First-principles data

compound & space group & system & method & calculated smallest valence-to-conduction band gap at the same k-point [eV] \\
\hline
PbSnI4 & R-3m, #166 & - & r²SCAN+rVV10 & 2.218 \\
Mg2ZnO3 & I4/mmm & - & DFT (PBE) & 3.436 \\
InAlO3 & R32, #155 & - & r2SCAN meta-GGA & 3.272 \\
AlIn2GaN4 & Cm, #8 & [010]–[100] shear strain: +2.25% & GW (G0W0@PBE) & 1.327 \\